Q: What does DFT-r2SCAN give for MgLaScZrO (space group Pmmm) (remark: doubtful: the cell and its end members may not have kept one structure)?
A: The mixing energy relative to MgSc2ZrO and MgLa2ZrO in the P4/mmm structure is 78.43 meV per atom.